Computed values

* C4H12N6O3 [P-1]: r2SCAN+rVV10 shifted to the HSE06 gap photon energy hν at the 1 per micron onset of direct absorption 4.93 eV, calculated blueshift of the absorption onset from the bandgap 0.09 eV, photon energy hν at the 10 per micron onset of direct absorption 5.75 eV, absorption coefficient at 589 nm from direct transitions 0.00 per μm, maximum theoretical PV efficiency for a 0.5-micrometer-thick absorber (direct absorption only) 0.0 %